When the (010) surface plane of Mg1 Sn5 Te6 [C2/m] (19.8 Å thick film) is calculated with HISS, the electron affinity χ is 4.16 eV.
When the (11-20) surface plane of K1 Rh1 Se2 [P-3m1] (9.6 Å thick film) is calculated with r2SCAN+rVV10, the electron affinity χ is 3.46 eV.
When the (110) surface plane of S2 Sn1 [I-42d] (8.1 Å thick film) is calculated with DFT (r2SCAN), the electron affinity χ is 4.75 eV. In experiments on S2 Sn1 (P-3m1), the electron affinity is 4.2 eV.
When the (010) surface plane of Ga2 In1 P2 Sb1 [Cm] (8.2 Å thick film) is calculated with vdW-DF, the electron affinity χ is 3.80 eV.
We ran WC on the (010) surface of CdZn4S2Te3 [Cm] (8.3 Å film) and found that its electron affinity χ is 3.49 eV.
When the (001) surface plane of H4 K2 Mg1 [I4/mmm] (20.1 Å thick film) is calculated with HSEsol, the electron affinity χ is 0.69 eV.
We ran DFT (r2SCAN) on the (110) surface plane of As1 Au1 K1 Rb1 [Ama2] (4.9 Å thick film) and found that its electron affinity χ is 2.05 eV.
We ran hybrid DFT (HSE06) on the (001) surface plane of Ag2 S1 [P212121] (7.1 Å thick film) and found that its electron affinity χ is 4.41 eV. In the lab, Ag2 S1 (P21/c) shows an electron affinity of 3.66 eV.
We ran r2SCAN+D4 on the (100) surface plane of In2 S1 Te2 [Imm2] (4.4 Å thick film) and found that its electron affinity χ is 3.88 eV.
We ran DFT (r2SCAN) on the (100) surface plane of Cd3 S4 Se2 Zn3 [C2] (18.1 Å thick film) and found that its electron affinity χ is 4.12 eV.
When an ultrathin sheet of Br4 Cr1 Li1 [P2/m] (3 monolayers) is calculated with HISS, the electron affinity χ is 4.95 eV.
When the (100) surface plane of Be1 Cs1 F3 [P212121] (4.8 Å thick film) is calculated with sX-LDA, the electron affinity χ is 0.79 eV.
We ran DFT (PBEsol) on a neutral antimony monovacancy in a sheet of F8 Mg1 Sb2 (33-atom supercell) and found that its electron affinity χ is 7.26 eV.
When Se substituting for I in a sheet of SrHI (1 in 8) is calculated with DFT (r2SCAN) (remark: doubtful), the electron affinity χ is 5.72 eV.
When an ultrathin sheet of F2 O2 W1 [Cc] (2 monolayers) is calculated with rev-vdW-DF2, the electron affinity χ is 6.86 eV.
We ran DFT (LDA) on an ultrathin sheet of ordered GeS0.5Te0.5 [Pmc21] (4 monolayers) (remark: doubtful) and found that its electron affinity χ is 3.82 eV.